Computed values

Within r2SCAN+rVV10, Fm-3m Cs2SnCl6(111) on P-3m1 SnS2(0001) is found to have a work of separation of 0.237 J/m², a shortest distance across of 3.72 Å and an interface dipole of -0.192 eV.
Pm-3m YAg(100) on Pnnm FeP2(010), fit 4 was studied in r2SCAN+rVV10, where its shortest distance across equals 2.62 Å and its interface dipole equals -1.97 eV.
Within r2SCAN+rVV10, ZnTe(100) (F-43m) with a RbH(100) (Fm-3m) overlayer is found to have a work of separation of 0.712 J/m², a shortest distance across of 1.68 Å and an interface dipole of -2.69 eV.
Within r2SCAN+rVV10 with HSE06 band edges, a Pd(110) (Fm-3m) contact on Pb3O4(100) (Pbam) (remark: this method failed a lab check: a barrier's change between two metals on one substrate) is found to have an electron barrier of 0.259 eV and a hole barrier of 1.48 eV.
the junction between CdS1−xTex (x = 0.125) and CdS1−xSex (x = 0.4375) grown on InP(001) was studied in HSE06 + SOC, where its electron barrier from the first layer into the second equals -0.0576 eV, its hole barrier from the first layer into the second equals 0.128 eV, its calculated first layer's gap equals 1.63 eV and its calculated second layer's gap equals 1.70 eV.
CaCO3(10-14) (R-3c) with a Ca(100) (Fm-3m) overlayer was studied in r2SCAN+rVV10, where its shortest distance across equals 2.36 Å and its interface dipole equals 1.24 eV.
Within r2SCAN+rVV10, InGaO3(0001) (P6_3/mmc) with an Ag2SeO4(001) (Fddd) overlayer is found to have a work of separation of 0.762 J/m², a shortest distance across of 1.98 Å and an interface dipole of -0.273 eV.
a Bi2Se3O10(11-1) (C2/c)/GaSb(110) (F-43m) heterostructure was studied in r2SCAN+rVV10 with HSE06 band edges, where its valence offset (film less substrate) equals -3.46 eV and its conduction offset (film less substrate) equals 0.619 eV.
an In(001) (I4/mmm) contact on GeTe(100) (Fm-3m) was studied in r2SCAN+rVV10 with HSE06 band edges (remark: this method failed a lab check: a barrier's change between two metals on one substrate), where its electron barrier equals 0.283 eV and its hole barrier equals -0.00160 eV.
P63/mmc Mg(0001) on Fm-3m BaSe(100) was studied in r2SCAN+rVV10 with HSE06 band edges (remark: this method failed a lab check: a barrier's change between two metals on one substrate), where its electron barrier equals 0.639 eV and its hole barrier equals 2.03 eV.
the junction between β-(AlxGa1−x)2O3 (x = 0.375) and β-Al1.25In0.5Ga0.25O3 grown on β-Al1.25In0.5Ga0.25O3(010) was studied in a dielectric-dependent hybrid + SOC (remark: this method failed a lab check: barrier for holes), where its hole barrier from the first layer into the second equals 0.206 eV.
Within r2SCAN+rVV10 with HSE06 band edges, a PdTe2(0001) (P-3m1) contact on BaZnO2(0001) (P3_121), coincidence cell 2 (remark: this method failed a lab check: a barrier's change between two metals on one substrate) is found to have an electron barrier of 2.35 eV and a hole barrier of 1.63 eV.
P-3m1 ZrSe2(0001) on P4mm BaTiO3(100) was studied in r2SCAN+rVV10, where its work of separation equals 0.425 J/m² and its shortest distance across equals 3.33 Å.
Within r2SCAN+rVV10 with HSE06 band edges, a LaAsTe(001) (Pnma)/Cu2HgSiS4(010) (Pmn2_1) heterostructure is found to have a valence offset (film less substrate) of 0.931 eV and a conduction offset (film less substrate) of -0.254 eV.
a Na2S(111) (Fm-3m)/CdTe(111)B (F-43m) heterostructure, coincidence cell 2 was studied in r2SCAN+rVV10 with HSE06 band edges, where its valence offset (film less substrate) equals -1.41 eV and its conduction offset (film less substrate) equals 0.883 eV.
Within r2SCAN+rVV10 with HSE06 band edges, a HfSiS(001) (P4/nmm) contact on NaInS2(10-14) (R-3m) (remark: this method failed a lab check: a barrier's change between two metals on one substrate) is found to have an electron barrier of 1.43 eV and a hole barrier of 1.38 eV.
Within r²SCAN, tetragonal O4Ti3 (space group I4/mmm, no. 139) is found to have a bulk modulus of 233 GPa.
Within HSE06 + SOC, the junction between AlxGa1−xSb (x = 0.5625) and InxGa1−xSb (x = 0.1875) grown on InAs(001) is found to have an electron barrier from the first layer into the second of -0.469 eV, a hole barrier from the first layer into the second of -0.316 eV, a calculated first layer's gap of 1.22 eV and a calculated second layer's gap of 0.439 eV.
Within r²SCAN, (Ag,La)Ox-inserted amorphous SiO2/HfO2 (inserted cations: 50% Ag, 50% La) (remark: a learned potential made the glass) is found to have a threshold shift of -0.807 V, an added thickness of 2.40 Å and an energy per cation from its crystalline oxide of -0.242 eV.
Within r2SCAN+rVV10, BaGeF6(10-10) (R-3m) with a Ba2HfS4(001) (I4/mmm) overlayer is found to have a work of separation of 0.435 J/m², a shortest distance across of 2.68 Å and an interface dipole of -0.348 eV.
InSb(110) (F-43m) with an Yb(110) (Fm-3m) overlayer was studied in r2SCAN+rVV10 (remark: this method failed a lab check: work of separation), where its work of separation equals 2.53 J/m².
Within r2SCAN+rVV10, Ba2Nb5O9(001) (P4/mmm) with a ZrN(100) (Fm-3m) overlayer is found to have a work of separation of 1.43 J/m², a shortest distance across of 2.29 Å and a contact potential of -0.942 eV.
BL Sb2S2O was studied in r2SCAN+rVV10, where its work of separation equals 0.359 J/m², its shear stiffness equals 20.4 GPa/nm and its gap between the layers' outermost nuclei equals 2.03 Å.
Within a dielectric-dependent hybrid + SOC, the junction between NaTaxNb1−xO3 (x = 0.25) and SrTiO3 grown on NaTa0.25Nb0.75O3(001) is found to have a hole barrier from the first layer into the second of -0.490 eV, a calculated first layer's gap of 3.69 eV and a calculated second layer's gap of 3.48 eV.
P63/mmc SrCuAs(10-10) on C2/m Ga2O3(100) was studied in r2SCAN+rVV10, where its work of separation equals 0.559 J/m², its shortest distance across equals 2.06 Å and its interface dipole equals -0.581 eV.
BiVO4(11-1) (C2/c) with a Mg2Sn(110) (Fm-3m) overlayer was studied in r2SCAN+rVV10, where its work of separation equals 1.41 J/m², its shortest distance across equals 1.95 Å and its interface dipole equals 0.483 eV.
Mg5Ta3N8 (space group R-3m) was studied in r²SCAN, where its bulk modulus equals 212 GPa.
Within r2SCAN+rVV10 with HSE06 band edges, a LaYO3(001) (Pnma)/KPrS2(10-14) (R-3m) heterostructure (remark: 4f levels left out) is found to have a valence offset (film less substrate) of -0.496 eV and a conduction offset (film less substrate) of 2.78 eV.
a Cu(100) (Fm-3m) contact on Sr4As2O(001) (I4/mmm) was studied in r2SCAN+rVV10 with HSE06 band edges (remark: this method failed a lab check: a barrier's change between two metals on one substrate), where its electron barrier equals 0.568 eV and its hole barrier equals 1.18 eV.
I4/m Ta4N5(100) on Fm-3m SrS(100), fit 2 was studied in r2SCAN+rVV10 (remark: this method failed a lab check: work of separation), where its work of separation equals 1.13 J/m².
GeS(100) (Pnma) with an Ag(111) (Fm-3m) overlayer was studied in r2SCAN+rVV10, where its shortest distance across equals 2.66 Å and its interface dipole equals 0.348 eV.
KTbS2(10-14) (R-3m) with a Cu(110) (Fm-3m) overlayer, coincidence cell 2 was studied in r2SCAN+rVV10, where its shortest distance across equals 2.29 Å and its interface dipole equals 1.59 eV.